First-principles data

[r2SCAN+SOC] Ga2Ba3Si2 [Immm], point defect Ar_i^{×}, 35-atom cell, from the pure elements (remark: doubtful: it includes the strain energy of another functional's geometry): formation energy = 2.25 eV
[DFT (r2SCAN)] Cu2Si [P-62m], point defect Cu_Si^{×} (site 1 of 2), 27-atom cell, Cu-rich: formation energy = -0.49 eV
[r2SCAN+rVV10] CuSrLiF6 [P312], point defect V_F^{×}, 27-atom cell, from the pure elements: formation energy = 2.49 eV
[hybrid DFT (HSE06)] Ru6YP4 [P-6m2], point defect V_P^{×} (9-fold site), 33-atom cell, from the pure elements (remark: doubtful: it includes the strain energy of another functional's geometry): formation energy = 6.70 eV
[DFT (r2SCAN)] lead tetragermanate [C2], point defect V_Ge^{×} (site 1 of 3), 28-atom cell, from the pure elements (remark: doubtful): formation energy = 12.18 eV
[PBEsol+D3(BJ)] InAl7PAs7 [Cm], neutral As vacancy (site 4 of 5), 32-atom cell, from the pure elements (remark: doubtful: it includes the strain energy of another functional's geometry): formation energy = 3.99 eV
[DFT-PBEsol] Co2RhHf3 [P4/mmm], point defect Co_Hf^{×} (8-fold site), 24-atom cell, from the pure elements: formation energy = 1.54 eV
[MACE-MPA-0 (machine-learned potential)] Al5GaSc2N8 [Cm], point defect V_N^{×} (next to 3 Al and 1 Sc), 32-atom cell, from the pure elements: formation energy = 4.79 eV
[DFT (r2SCAN)] VTa3NbC5 [R3m], neutral Ta vacancy (site 2 of 3), 40-atom cell, from the pure elements: formation energy = 4.20 eV
[DFT (LDA)] Cu2SrGeS4 [P3_221], point defect Sr_i^{×}, 24-atom cell, from the pure elements: formation energy = -1.36 eV
[DFT (r2SCAN)] Ti2FePt2CuAl2 [P-4m2], neutral Cu-on-Fe antisite, 32-atom cell, from the pure elements: formation energy = 0.00 eV
[MACE-MPA-0+D3(BJ) (machine-learned potential)] Pb3Mg2S4Se [C2/m], point defect V_Pb^{×} (next to 3 S and 3 Se), 30-atom cell, from the pure elements: formation energy = 1.65 eV